## Li2TaVO6 (lithium tantalum vanadium oxide) [R3], on the lattice of Li2TaNbO6
revPBE results
calculated band gap Eg: 2.39 eV

## Au2In3Sn intermetallic [R-3m], R-3m order with 25% unlike pairs
r2SCAN+SOC results
D(E) averaged from about 0.4 eV below to about 0.4 eV above EF: 0.325 states/eV per atom

## Hf3SnO8 (hafnium tin oxide) [P4/mmm]
HSE06@PBE results
calculated lowest direct band-gap energy E_dir: 3.210 eV

## Cd2STe [P-4m2], +1.5% biaxial strain in the (110) plane
PET-OMat-S (machine-learned potential) results
minimum optical phonon frequency ω_min at the Γ point (imaginary modes negative): 41.34 cm⁻¹